Computed values

Q: What does PBE+D3(BJ) give for VNbS₄ (Pm)?
A: The average interlayer spacing is 5.805 Å.

Q: What does PBE+D3(BJ) give for W₂S₃Se (Cm)?
A: The average interlayer spacing is 6.147 Å.

Q: What does PBE+D3(BJ) give for In3Se2S (Cm)?
A: The average interlayer spacing is 8.194 Å.

Q: What does PBE+D3(BJ) give for NbWS₂Se₂ (Cm)?
A: The average interlayer spacing is 6.057 Å.

Q: What does r2SCAN+D3(BJ) give for CdZnCl₂Br₂ (Cm)?
A: The average interlayer spacing is 6.052 Å.

Q: What does PBE+D3(BJ) give for Mg₃CuCl₈ (P2/m)?
A: The average interlayer spacing is 5.808 Å.

Task: estimate the rev-vdW-DF2 result for SnGeBi₄Te₈ (C2/m).
Answer: average interlayer spacing 13.85 Å

Q: What does PBE+D3(BJ) give for In₅GaSe₄S₂ (Cm)?
A: The average interlayer spacing is 8.203 Å.

Task: estimate the PBE+D3(BJ) result for Pt₂SSe₃ (C2/m).
Answer: average interlayer spacing 9.583 Å

Task: estimate the PBE+D3(BJ) result for ScBi₂SbTe₆ (Cm).
Answer: average interlayer spacing 10.06 Å

Task: estimate the PBE+D3(BJ) result for NbMo2S6 (Cm).
Answer: average interlayer spacing 5.820 Å

Task: estimate the PBE+D3(BJ) result for In₂GaSe₂S (Cm).
Answer: average interlayer spacing 8.168 Å

Task: estimate the PBE+D3(BJ) result for TaWS₄ (Cm).
Answer: average interlayer spacing 5.947 Å

Task: estimate the rev-vdW-DF2 result for WMoTe₄ (C2/m).
Answer: average interlayer spacing 7.040 Å

Task: estimate the PBE+D3(BJ) result for BiSb₃Se₃Te₃ (Cm).
Answer: average interlayer spacing 9.759 Å

Q: What does r2SCAN+D3(BJ) give for MoReS₄ (Pm)?
A: The average interlayer spacing is 6.114 Å.

Task: estimate the PBE+D3(BJ) result for ScVAs₂Br₂ (Pm).
Answer: average interlayer spacing 6.098 Å

Task: estimate the PBE+D3(BJ) result for Sb₂STe₂ (C2/m).
Answer: average interlayer spacing 8.995 Å

Q: What does PBE+D3(BJ) give for Ga8Se5S3 (Cm)?
A: The average interlayer spacing is 7.864 Å.

Task: estimate the PBE+D3(BJ) result for ZrSnS2Se2 (Pm).
Answer: average interlayer spacing 5.903 Å

Q: What does PBE+D3(BJ) give for Nb₂W₃S₅Se₅ (Cm)?
A: The average interlayer spacing is 6.132 Å.

Task: estimate the PBE+D3(BJ) result for W₂Mo₂S₅Te₃ (Cm).
Answer: average interlayer spacing 6.763 Å

Task: estimate the PBE+D3(BJ) result for PtSiSe₂TeS (Cm).
Answer: average interlayer spacing 5.549 Å

Q: What does PBE+D3(BJ) give for Sn3S2Se4 (Cm)?
A: The average interlayer spacing is 5.950 Å.